Calculated properties

ZnCoF5 (P-1) by HSE => sizes of the largest moments within atomic spheres (Co) 3.17 μB, sizes of the largest moments within atomic spheres (F) 0.14 μB
MnSrBaSe3 (Cmcm) by r²SCAN+rVV10 shifted to the HSE06 gap => theoretical onset above band gap 0.52 eV, onset of direct absorption at 10 per μm 3.37 eV, direct absorption at 589 nm 0.00 per μm, efficiency of an ideal solar cell 0.5 μm thick by direct absorption 3.3 %
RhScY (Pnma) by r²SCAN => resistivity times mean free path along worst axis 40.6 ×10⁻¹⁶ Ω m²
LuMnF7 (P21/m) by HSE => theoretical least direct gap 4.73 eV